Crystal, Space group, Method, Remark, "E_mix (ref. In2Ga2As3Sb and In2Al2As3Sb, both Pmm2) [meV per atom]"
Al1 As3 Ga1 In2 Sb1, Pmm2, PW91, doubtful: it includes the strain energy of another functional's geometry, -6.391